At the PBE level, Co2CuGe2 [Pmma] shows a ΔH_f of -0.17 eV/atom.
At the vdW-DF-cx level, TiZrCl8 [P-1] (2 + 2 superlattice) (remark: doubtful: it includes the strain energy of another functional's geometry) shows a ΔH_f of -1.84 eV/atom.
According to PBE, ZrHfCN [P-6m2] (4 + 4 superlattice) has a ΔH_f of -1.22 eV/atom.
At the PBE level, GdPtBi [F-43m] shows a ΔH_f of -1.02 eV/atom.
According to PET-OMAD-S (machine-learned potential), Zr4CN3 [C2/m] has a ΔH_f of -1.75 eV/atom.
At the PBE level, NbTaY2O8 [P1] (1 + 1 superlattice) shows a ΔH_f of -3.14 eV/atom.
At the rev-vdW-DF2 level, SnPtSe2S2 [Cm] (3 + 3 superlattice) shows a ΔH_f of -0.42 eV/atom.
At the revPBE level, TiNbRu4Al2 [P4/mmm] (1 + 1 superlattice) (remark: doubtful: it includes the strain energy of another functional's geometry) shows a ΔH_f of -0.65 eV/atom.
According to PET-OMat-S (machine-learned potential), TiGeSi [F222] has a ΔH_f of -0.46 eV/atom.
At the RPBE level, Zn2HgCdSe2Te2 [Pm] (1 + 1 superlattice) (remark: doubtful: it includes the strain energy of another functional's geometry) shows a ΔH_f of -0.39 eV/atom.
According to SevenNet-l3i5 (machine-learned potential), antiperovskite AlY3C has a ΔH_f of -0.46 eV/atom.
At the PBE level, TaBaO3 [Pm-3m] (remark: doubtful: it includes the strain energy of another functional's geometry) shows a ΔH_f of -2.99 eV/atom.
According to PBEsol+D3, Zn3Mg3SSe5 [Cm] (1 + 1 superlattice) (remark: doubtful: it includes the strain energy of another functional's geometry) has a ΔH_f of -0.94 eV/atom.
At the PBEsol level, AlBN2 [P3m1] shows a ΔH_f of -1.07 eV/atom.
According to WC, Al2PAs [R3m] has a ΔH_f of -0.53 eV/atom.
According to LDA, Hg2Nb3Zr3 [R32] (1 + 1 superlattice) has a ΔH_f of -0.12 eV/atom.